{"formula": "diamond cubic Si", "sg": "Fd-3m", "case": "Au on Si's site next to Bi on Si's site, charge -1, spin 1/2, about C1 symmetry, nucleus: Si with 3 Si at 2.32 Å and 1 Au at 2.35 Å, 4.13 Å from the atom with the most spin", "xc": "DFT-HSE06", "remark": "rough, as it's sensitive to the k-mesh; the isotropic part lacks core polarization", "isotropic ²⁹Si hyperfine coupling a [MHz]": 22.7, "axial ²⁹Si hyperfine coupling b (A∥ = a + 2b) [MHz]": 0.58}
{"formula": "4H-SiC", "case": "(Be_Si + S_C) complex, 4H polytype, charge +1, spin 1/2, on the hexagonal site of Si and the quasi-cubic site of C, about C1 symmetry, nucleus: Si with 4 C at 1.87 to 1.89 Å, 1.87 Å from the atom with the most spin, the higher in isotropic coupling's size of 2 such", "xc": "r2SCAN on HSE06 geometries", "remark": "the isotropic part lacks core polarization", "isotropic ²⁹Si hyperfine coupling a [MHz]": 22.4, "axial ²⁹Si hyperfine coupling b (A∥ = a + 2b) [MHz]": -0.75}